DFT results

## TiN(111)–orthorhombic Hf0.5Zr0.5O2–TiN(111) sandwich structure with its oxygen content raised by 5.6 atoms/nm², N on O's site (1.3 Å outside the electrode's outer plane that the polarization points away from; nearest its centre are N at 0.0 Å, Ti at 2.1 Å and Ti at 2.1 Å) in a stack
PBEsol on r2SCAN geometries results
remark: atoms' shifts narrowly missed their lab check; one small model of the interface; the oxide has a head-to-head domain wall
average initial-state Ti 2p BE shift due to the defect for 3 atoms 2.1 Å from its center: -0.05 eV
initial-state contribution to the defect-induced Zr 3d binding-energy shift of an atom 2.1 Å from the defect's center: -0.44 eV
average initial-state O 1s BE shift due to the defect for 2 atoms 2.9 Å from its center: -0.08 eV
defect-induced N 1s core-level binding energy shift (initial-state approximation, mean of 2 atoms at 3.0 Å from the defect centre, lower-valued of 2 groups there): -0.02 eV
initial-state N 1s core-electron binding energy shift (ΔCEBE) induced by the defect on one atom lying 3.0 Å from its centre, the higher in value of 2 classes at that radius: 0.02 eV
average initial-state O 1s BE shift due to the defect for 5 atoms 3.0 Å from its center: -0.05 eV